r2SCAN meta-GGA predicts that MnSe (I$\bar{4}$m2) has a net spin moment of 0.00 μB/atom.
GGA-PBEsol predicts that NiPt (R$\bar{3}$m) has a net spin moment of 0.49 μB/atom. Experiment gives NiPt (disordered, Fm-3m) a saturation moment per atom of 0.25 μB (disordered, vibrating sample magnetometer).
GGA-PBEsol predicts that Ba$_2$FeTaO$_6$ (P4/mmm) has a net spin moment of 0.42 μB/atom.
GGA-PBEsol gives NaCl-type GdBi ((111) in-plane biaxial strain of -1.6%) a net spin moment of 3.49 μB/atom.
r2SCAN meta-GGA gives Mn$_4$SiO$_7$ (P6$_3$) a net spin moment of 0.00 μB/atom.
GGA-PBEsol predicts that a sheet of VCrCl6 (+3% biaxial strain in its plane) has a net spin moment of 0.62 μB/atom.
GGA-PBEsol gives VFe2Sn (Fm-3m) (remark: not the ground state) a net spin moment of 0.22 μB/atom.
HSE06 hybrid DFT predicts that Nd$_2$PdO$_4$ (I4/mmm) has a net spin moment of 0.86 μB/atom.